Calculated properties

Calculations on the gas-phase reaction AlMeCl2(thf) → AlMeCl2 + THF (thf: tetrahydrofuran) with a collision-limit estimate on CCSD(T)//PBE0-D3(BJ) (remark: not checked against measurements) yield a log10 of an upper bound on the high-pressure rate constant in s⁻¹ (200 °C) of 4.0, a log10 of an upper bound on the high-pressure rate constant in s⁻¹ (300 °C) of 6.6 and a log10 of an upper bound on the high-pressure rate constant in s⁻¹ (400 °C) of 8.3.
With a collision-limit estimate on r²SCAN-D4//PBE0-D3(BJ), we obtain for the gas-phase reaction YCp3(SMe2) → YCp3 + Me2S (remark: not checked against measurements) a log10 of an upper bound on the high-pressure rate constant in s⁻¹ (200 °C) of 11.1, a log10 of an upper bound on the high-pressure rate constant in s⁻¹ (300 °C) of 12.3 and a log10 of an upper bound on the high-pressure rate constant in s⁻¹ (400 °C) of 13.1.
Calculations on the gas-phase reaction W(CO)5(SMe2) → W(CO)4(SMe2) + CO with a collision-limit estimate on ωB97M(2)//PBE0-D3(BJ) (remark: not checked against measurements) yield a log10 of an upper bound on the high-pressure rate constant in s⁻¹ (200 °C) of -1.7, a log10 of an upper bound on the high-pressure rate constant in s⁻¹ (300 °C) of 1.8 and a log10 of an upper bound on the high-pressure rate constant in s⁻¹ (400 °C) of 4.2.
Calculations on the gas-phase reaction HfF3Cl → HfF2Cl + F with a collision-limit estimate on ωB97M(2)//PBE0-D3(BJ) (remark: not checked against measurements) yield a log10 of an upper bound on the high-pressure rate constant in s⁻¹ (200 °C) of -55.2, a log10 of an upper bound on the high-pressure rate constant in s⁻¹ (300 °C) of -42.6 and a log10 of an upper bound on the high-pressure rate constant in s⁻¹ (400 °C) of -33.7.
With a collision-limit estimate on r²SCAN-D4//PBE0-D3(BJ), we obtain for the gas-phase reaction AuMe(NMe3) → AuMe + NMe3 (remark: not checked against measurements) a log10 of an upper bound on the high-pressure rate constant in s⁻¹ (200 °C) of 2.9, a log10 of an upper bound on the high-pressure rate constant in s⁻¹ (300 °C) of 5.5 and a log10 of an upper bound on the high-pressure rate constant in s⁻¹ (400 °C) of 7.2.
Calculations on the gas-phase reaction [InI3]2 → 2 InI3 with a collision-limit estimate on CCSD(T)//PBE0-D3(BJ) (remark: not checked against measurements) yield a log10 of an upper bound on the high-pressure rate constant in s⁻¹ (200 °C) of 7.7, a log10 of an upper bound on the high-pressure rate constant in s⁻¹ (300 °C) of 9.7 and a log10 of an upper bound on the high-pressure rate constant in s⁻¹ (400 °C) of 11.1.
Calculations on the gas-phase reaction In(allyl)Cl2 → InCl2 + allyl with a collision-limit estimate on r²SCAN-D4//PBE0-D3(BJ) (remark: not checked against measurements) yield a log10 of an upper bound on the high-pressure rate constant in s⁻¹ (200 °C) of 0.1, a log10 of an upper bound on the high-pressure rate constant in s⁻¹ (300 °C) of 3.3 and a log10 of an upper bound on the high-pressure rate constant in s⁻¹ (400 °C) of 5.6.
With a collision-limit estimate on ωB97M-V//PBE0-D3(BJ), we obtain for the gas-phase reaction InEtCl2 → InCl2 + Et (remark: not checked against measurements) a log10 of an upper bound on the high-pressure rate constant in s⁻¹ (200 °C) of -7.8, a log10 of an upper bound on the high-pressure rate constant in s⁻¹ (300 °C) of -3.1 and a log10 of an upper bound on the high-pressure rate constant in s⁻¹ (400 °C) of 0.3.
With a collision-limit estimate on ωB97M(2)//PBE0-D3(BJ), we obtain for the gas-phase reaction Ga(tfac)3 → Ga(tfac)2 + tfac (tfac: trifluoroacetylacetonato) (remark: not checked against measurements) a log10 of an upper bound on the high-pressure rate constant in s⁻¹ (200 °C) of -24.2, a log10 of an upper bound on the high-pressure rate constant in s⁻¹ (300 °C) of -16.2 and a log10 of an upper bound on the high-pressure rate constant in s⁻¹ (400 °C) of -10.5.
With a collision-limit estimate on CCSD(T)//PBE0-D3(BJ), we obtain for the gas-phase reaction BH2(NEtMe) → BH(NEtMe) + H (remark: not checked against measurements) a log10 of an upper bound on the high-pressure rate constant in s⁻¹ (200 °C) of -32.1, a log10 of an upper bound on the high-pressure rate constant in s⁻¹ (300 °C) of -23.5 and a log10 of an upper bound on the high-pressure rate constant in s⁻¹ (400 °C) of -17.5.
With a collision-limit estimate on CCSD(T)//PBE0-D3(BJ), we obtain for the gas-phase reaction Sc(vinyl)3 → Sc(vinyl)2 + vinyl (remark: not checked against measurements) a log10 of an upper bound on the high-pressure rate constant in s⁻¹ (200 °C) of -21.4, a log10 of an upper bound on the high-pressure rate constant in s⁻¹ (300 °C) of -14.4 and a log10 of an upper bound on the high-pressure rate constant in s⁻¹ (400 °C) of -9.5.
Calculations on the gas-phase reaction Mg(NEtMe)2 → Mg(NEtMe) + NEtMe with a collision-limit estimate on ωB97M(2)//PBE0-D3(BJ) (remark: not checked against measurements) yield a log10 of an upper bound on the high-pressure rate constant in s⁻¹ (200 °C) of -11.6, a log10 of an upper bound on the high-pressure rate constant in s⁻¹ (300 °C) of -6.1 and a log10 of an upper bound on the high-pressure rate constant in s⁻¹ (400 °C) of -2.2.